NaIn2I3 in Immm, -3% biaxial strain in the (010) plane / LDA / static dielectric constant 16.7
Ga3GeCN3 in Pm, on the lattice of Ga3SiCN3 / r2SCAN / static dielectric constant 9.8
MgAg2SiS4 in I-4 / PBEsol / static dielectric constant 8.3
AgTeO in P1, -2% biaxial strain in the (001) plane / PBEsol (remark: doubtful) / static dielectric constant 20.0
TlSbTeO6 in P312, +1% biaxial strain in the (0001) plane / r2SCAN / static dielectric constant 10.3
YLiSTe in R-3m / r2SCAN+D3(BJ) / static dielectric constant 12.4
AgInSiS4 in I-4 / PBEsol / static dielectric constant 9.8
TlCdBiCl6 in P312 / r2SCAN / static dielectric constant 11.1
Ra2SrBr6 in P-62m / r2SCAN / static dielectric constant 9.9
Na3Ca3P2Sb in P-62m / r2SCAN+D4 (remark: doubtful) / static dielectric constant 22.3
AlPS3Se in P1, -0.8% biaxial strain in the (001) plane / r2SCAN / static dielectric constant 7.3
LiCdInSe3 in Cm / PBEsol (remark: doubtful) / static dielectric constant 9.9